Computed values

1. Ta3Ru5B2 [#127]: r2SCAN meta-GGA cell parameter a 9.395 Å, c-axis lattice parameter 2.995 Å
2. rutile-type TiO2, C2/c phase, (111) film at 50% of the coherency strain on WO2, ideal rutile frame with a ≤ b: r2SCAN+rVV10 (remark: not checked against measurements) a-axis lattice constant 4.664 Å, lattice parameter b 4.664 Å, c-axis lattice constant 2.936 Å, V/f.u. 31.91 Å3, max. cell-angle deviation from 90° 1.8 degrees
3. wurtzite ZnO alloyed with Cd at 25% of the cation sites, (0001) epitaxial film, -1% biaxial strain, alloy modeled by one Zn36Cd12O48 SQS: DFT-LDA (remark: not checked against measurements) a-axis lattice constant 3.245 Å, c-axis lattice parameter 5.323 Å
4. Sr/Ti co-substituted wurtzite AlN with cation-site fractions of 4.17% Sr and 4.17% Ti, 0 GPa, Al44Sr2Ti2N48 quasirandom supercell, single configuration: HSE06 hybrid DFT (remark: not checked against measurements) a-axis lattice constant 3.149 Å, c-axis lattice parameter 5.011 Å
5. rutile TiO2–GeO2 with (001) superlattice ordering, (m, n) = (2, 1) cation layers, stress σ = 0, SG P21/c, ideal rutile basis, a ≤ b: r2SCAN+rVV10 (remark: not checked against measurements) a-axis lattice constant 4.524 Å, lattice parameter b 4.524 Å, c-axis lattice constant 2.935 Å, V/f.u. 30.03 Å3
6. TiO2 (anatase, 8 f.u.) with Nd on 1 of the Ti sites and F on 1 of the O sites, most stable configuration found, fully relaxed cell, Cm symmetry, parent anatase axes a ≤ b: DFT-LDA (remark: not checked against measurements) a-axis lattice constant 3.739 Å, lattice parameter b 3.755 Å, c-axis lattice constant 10.176 Å, V/f.u. 35.71 Å3, max. cell-angle deviation from 90° 1.4 degrees
7. Pca2₁ Hf0.5Zr0.5O2 with 9.38% Si on the cation sites, 0 GPa, Zr15Hf14Si3O64 quasirandom supercell, single configuration: DFT (PBEsol) (remark: not checked against measurements) a-axis lattice constant 5.265 Å, lattice constant b 4.978 Å, c-axis lattice parameter 5.044 Å
8. Y,Si-codoped polar orthorhombic (Pca2_1) ZrO2 with Y on 6.25% and Si on 3.12% of the cation sites and compensating vacancies on 1.56% of the O sites, 0 GPa, Zr29Y2SiO63 quasirandom supercell, single configuration: DFT-LDA (remark: not checked against measurements) a-axis lattice constant 5.207 Å, lattice constant b 5.031 Å, c-axis lattice parameter 5.053 Å